First-principles data

As substituting for one Ni atom at a depth of 4.3 Å in Al-terminated NiAl(100); rev-vdW-DF2; height of As above the clean surface's top atoms -4.06 Å; displacement of As from the lattice site 0.24 Å; distance from As to the nearest Ni 2.50 Å; distance from As to the nearest Al 2.64 Å; Bader charge of As -1.40 e; largest displacement of a host atom 0.39 Å
As in place of one Rh atom 2.2 Å below the stepped Rh(211) surface; rev-vdW-DF2; height of As above the clean surface's top atoms -2.22 Å; displacement of As from the lattice site 0.04 Å; distance from As to the nearest Rh 2.55 Å; Bader charge of As 0.27 e; largest displacement of a host atom 0.05 Å
ferromagnetic Co(0001) slab with one As-for-Co substitution 4.0 Å below the surface; rev-vdW-DF2; height of As above the clean surface's top atoms -3.96 Å; displacement of As from the lattice site 0.01 Å; distance from As to the nearest Co 2.49 Å; Bader charge of As -0.24 e; change in the slab's magnetic moment -2.7 μB; largest displacement of a host atom 0.07 Å
As occupying a single Ru vacancy in CsCl-type RuSi, 4.2 Å below the mixed Ru–Si termination of the (110) surface; rev-vdW-DF2; height of As above the clean surface's top atoms -4.03 Å; displacement of As from the lattice site 0.21 Å; distance from As to the nearest Si 2.63 Å; distance from As to the nearest Ru 2.72 Å; Bader charge of As -0.23 e; largest displacement of a host atom 0.24 Å
As substituting for one Mo atom at a depth of 1.7 Å in Si-terminated hexagonal MoSi₂(10-11), As relaxes off the site; rev-vdW-DF2 (remark: metastable, as the impurity lies lower away from the site); height of As above the clean surface's top atoms 0.00 Å; displacement of As from the lattice site 1.86 Å; distance from As to the nearest Si 2.41 Å; distance from As to the nearest Mo 2.71 Å; Bader charge of As -0.35 e; largest displacement of a host atom 0.35 Å
substitutional As at the Co site 3.0 Å below the Co/Si-terminated CoSi(100) surface; rev-vdW-DF2 (remark: metastable, as a structure with a displaced host atom lies over 1 eV lower); height of As above the clean surface's top atoms -2.51 Å; displacement of As from the lattice site 0.56 Å; distance from As to the nearest Co 2.34 Å; distance from As to the nearest Si 2.45 Å; Bader charge of As -0.23 e; largest displacement of a host atom 0.71 Å
As in place of one Al atom in the top plane of the Al/Ru-terminated RuAl(110) surface; rev-vdW-DF2; height of As above the clean surface's top atoms 0.05 Å; displacement of As from the lattice site 0.05 Å; distance from As to the nearest Ru 2.55 Å; distance from As to the nearest Al 3.07 Å; Bader charge of As -0.12 e; largest displacement of a host atom 0.08 Å